1. Hf<sub>5</sub>Nb<sub>3</sub>C<sub>8</sub> [No. 123]: r2SCAN meta-GGA density of states within about 0.4 eV of the Fermi energy 0.221 states/eV per atom
2. WMoSe<sub>2</sub>Te<sub>2</sub> [No. 6], I<sub>Se</sub> (site 1 of 4), 12.5% I-doped: optB88-vdW (remark: doubtful: the average over energy may be far from the value at the Fermi level itself, and can even change the other way) density of states within about 0.4 eV of the Fermi energy 0.327 states/eV per atom
3. rock salt ZrC [No. 225], Ta<sub>Zr</sub>, on 1 of 16 sublattice sites: revPBE density of states within about 0.4 eV of the Fermi energy 0.169 states/eV per atom
4. WMoB<sub>4</sub> [No. 187], vanadium substitutional on tungsten, 16.7% V-doped: PW91+SOC density of states within about 0.4 eV of the Fermi energy 0.291 states/eV per atom
5. fluorite-type Al<sub>2</sub>Cu [No. 225], V<sub>Al</sub><sup>0</sup>, 24-atom supercell: DFT (PBEsol) density of states within about 0.4 eV of the Fermi energy 0.331 states/eV per atom
6. PtCoAl<sub>4</sub> [No. 97]: r2SCAN meta-GGA density of states within about 0.4 eV of the Fermi energy 0.457 states/eV per atom
7. WAl<sub>5</sub> [No. 182]: r2SCAN+rVV10 density of states within about 0.4 eV of the Fermi energy 0.174 states/eV per atom
8. TiNbRu<sub>2</sub> [No. 123]: r2SCAN meta-GGA density of states within about 0.4 eV of the Fermi energy 0.736 states/eV per atom
9. SrZn<sub>13</sub> [No. 226]: DFT (PBEsol) density of states within about 0.4 eV of the Fermi energy 0.159 states/eV per atom
10. hcp Zn [P63/mmc]: rSCAN density of states within about 0.4 eV of the Fermi energy 0.194 states/eV per atom
11. PtNi3Si4 [Pm]: DFT (PBE) density of states within about 0.4 eV of the Fermi energy 0.273 states/eV per atom
12. Ga<sub>13</sub>C<sub>2</sub> [No. 166], H<sub>i</sub><sup>0</sup>, 30-atom supercell: PBE+D3 density of states within about 0.4 eV of the Fermi energy 0.207 states/eV per atom
13. WMoAl<sub>10</sub> [No. 149]: r2SCAN meta-GGA density of states within about 0.4 eV of the Fermi energy 0.179 states/eV per atom
14. PtAgCu<sub>3</sub> [No. 160], V<sub>Pt</sub><sup>0</sup>, 35-atom supercell: r2SCAN+SOC density of states within about 0.4 eV of the Fermi energy 0.356 states/eV per atom
15. KBi<sub>2</sub> [No. 141], at a (001) biaxial strain of +3.6%: DFT (PBEsol) density of states within about 0.4 eV of the Fermi energy 0.474 states/eV per atom
16. Li<sub>4</sub>Mg<sub>3</sub>Cd [No. 166]: DFT (PBEsol) density of states within about 0.4 eV of the Fermi energy 0.368 states/eV per atom
17. rhombohedral Sb, Si<sub>Sb</sub>, on 1 of 32 sublattice sites: r2SCAN meta-GGA density of states within about 0.4 eV of the Fermi energy 0.177 states/eV per atom
18. HfTiMo<sub>2</sub>Si<sub>4</sub> [No. 6]: r2SCAN meta-GGA density of states within about 0.4 eV of the Fermi energy 0.626 states/eV per atom
19. Hf<sub>6</sub>C<sub>5</sub> [No. 12], H<sub>i</sub><sup>0</sup>, 33-atom supercell: DFT-LDA density of states within about 0.4 eV of the Fermi energy 0.242 states/eV per atom
20. S3 Se1 V1 W1 [P3m1], bismuth-for-selenium substitution, 1-in-4 replacement: DFT-LDA (remark: doubtful) density of states within about 0.4 eV of the Fermi energy 0.534 states/eV per atom, total magnetization of the cell 0.005 μ_B
21. IrRh<sub>2</sub> [No. 164], Ag<sub>Ir</sub>, -1.6% biaxial strain in the (0001) plane (cubic {111}), 25% Ag substitution: BLYP density of states within about 0.4 eV of the Fermi energy 1.356 states/eV per atom
22. NaCl-type AlAs, V<sub>As</sub><sup>0</sup>, 54-atom supercell: DFT (PBEsol) (remark: doubtful) density of states within about 0.4 eV of the Fermi energy 0.302 states/eV per atom
23. alpha-Fe: DFT-LDA density of states within about 0.4 eV of the Fermi energy 0.970 states/eV per atom, spin polarization around the Fermi energy 32.29 %, maximum spin magnetic moment on a single atom 2.050 μ_B; vs measured: ordered moment = 2.2 μB (bcc, for Fe, 0 K, neutron diffraction)
24. Hf3W3Sb2 [R32]: DFT (PBE) density of states within about 0.4 eV of the Fermi energy 0.532 states/eV per atom
25. C15 HfZn2 [Fd-3m]: r2SCAN meta-GGA (remark: doubtful) density of states within about 0.4 eV of the Fermi energy 0.853 states/eV per atom
26. EuSn<sub>3</sub> [No. 123]: DFT (PBEsol) density of states within about 0.4 eV of the Fermi energy 0.893 states/eV per atom, maximum spin magnetic moment on a single atom 6.723 μ_B
27. Ni<sub>3</sub>Ag<sub>3</sub>Al<sub>2</sub> [No. 25]: DFT-LDA density of states within about 0.4 eV of the Fermi energy 0.584 states/eV per atom
28. ZrTi3N4 [Pm-3m], Mo substituting for Zr, 1 in 4: r2SCAN meta-GGA density of states within about 0.4 eV of the Fermi energy 0.433 states/eV per atom
29. Nb<sub>2</sub>Sn<sub>2</sub>S<sub>5</sub>ClSe<sub>2</sub> [No. 8], two dopants in close proximity: PBE+D3(BJ) density of states within about 0.4 eV of the Fermi energy 0.299 states/eV per atom
30. CrB-type NiB, Cu<sub>Ni</sub>, 8.33% Cu-doped: vdW-DF-C09 density of states within about 0.4 eV of the Fermi energy 0.350 states/eV per atom
31. Fe<sub>7</sub>Co<sub>5</sub>NiPt [No. 38]: DFT (PBEsol) density of states within about 0.4 eV of the Fermi energy 0.832 states/eV per atom, spin polarization around the Fermi energy -61.89 %, maximum spin magnetic moment on a single atom 2.908 μ_B
32. Ga<sub>5</sub>As<sub>2</sub>Sb<sub>3</sub> [No. 160], Ge<sub>Ga</sub> (site 4 of 5), 20% Ge-doped: r2SCAN meta-GGA density of states within about 0.4 eV of the Fermi energy 0.257 states/eV per atom